When Pd on Zr's site in monoclinic ZrO2 (P21/c) (in its lowest form at each charge) is calculated with DFT-r2SCAN (remark: not checked against measurements), the relaxation volume for q = -1, EF at the VBM is 4.0 Å³ and the relaxation volume for q = -1, EF at the CBM is 3.8 Å³.

When Nb in place of one Mo atom 4.4 Å below the Mo(110) surface is calculated with rev-vdW-DF2 (remark: this method missed its lab check on pure metals), the ΔE_sub (Nb from Nb(s), Mo to Mo(s)) is -0.39 eV.

When the reactant complex of the gas-phase abstraction Al(N(CH3)2)3 + OH → Al(CH3NCH2)(N(CH3)2)2 + H2O (doublet state) is calculated with ωB97X-D3(BJ), the ΔS with respect to the free reactants at 298 K and 1 bar is -132.5 J/(mol K), the length of the additional Al-O bond between the two reactants is 1.73 Å, the MBO(Al–O) for the additional bond between reactants 1 and 2 is 1.16, the net charge of the first reactant fragment from Hirshfeld population analysis is 0.28 e and the net spin population on the first reactant fragment is 1.00.

When an O atom (bonded to 2 Ga and 1 Zn; 3.00 Å from the defect) at an O vacancy holding one H (charge +1; as H on metal; the missing O was bonded to 1 In, 1 Ga and 2 Zn; nearest metals Zn at 2.0 Å, Zn at 2.0 Å, Ga at 2.2 Å, In at 2.9 Å and Zn at 3.1 Å) in amorphous In-Ga-Zn oxide (In:Ga:Zn = 2:1:2) is calculated with HSE06 on r2SCAN geometries (remark: such values missed their lab check; a learned potential made the glass; includes a lasting rearrangement of the glass), the nuclear quadrupole coupling constant C_Q of ¹⁷O is 5.74 MHz.

When a Ga atom (bonded to 4 O; 3.57 Å from the defect) at an O vacancy holding one H (charge +1; as H on metal; the missing O was bonded to 3 In and 1 Zn; nearest metals Zn at 1.8 Å, In at 2.1 Å, In at 2.4 Å, In at 2.5 Å and Ga at 3.6 Å) in a-InGaZnO4 is calculated with LAK on r2SCAN geometries (remark: such values missed their lab check; a learned potential made the glass), the gallium-71 quadrupolar coupling C_Q is -12.4 MHz.

We ran r2SCAN+rVV10 on Si(NCO)4 adsorbed on the hydroxylated (0001) surface of α-Al2O3, with 15.3 bridging OH groups per nm² (undissociated, 0.73 molecules/nm²) and found that its Q_Bader(adsorbate), net is -0.02 e and its vacuum level shift upon adsorption is 0.14 eV.

When tetragonal (P42/nmc) Hf0.5Zr0.5O2 with Pb on 3.12% of the cation sites and compensating vacancies on 1.56% of the O sites (stress-free, one quasi-random Zr16Hf15PbO63 cell) is calculated with r2SCAN+rVV10, the volume per cation is 33.55 Å³.

We ran optB88-vdW//rev-vdW-DF2 on the reaction SiC* → C* + Si* on Ir(211) (remark: not checked against measurements) and found that its reaction energy for separately adsorbed reactants and products is -0.88 eV.